Compound, System, Functional, Remark, Result
amorphous Ta2O5 surface bearing 4.7 OH groups per nm², "reaction O-H* + MoOCl4 → O-MoCl4(OH)*, 1.27 nm² cell", r2SCAN+rVV10, one patch of a glass that a learned potential made; the slab has a lower form, Bader charge on the reacting H atom in the transition state 0.64 e; Bader charge on the reacting Mo atom in the transition state 2.56 e
Hf-doped W(110) (one substitutional Hf in the topmost layer), -, r2SCAN+rVV10 on rescaled rev-vdW-DF2 geometries, the same calculation in rev-vdW-DF2 missed its lab check on pure metals, "energy to replace one tungsten atom with hafnium using the elemental solids as reservoirs -1.16 eV; impurity segregation energy, E(this site) − E(same site type 4.4 Å deep) -0.87 eV"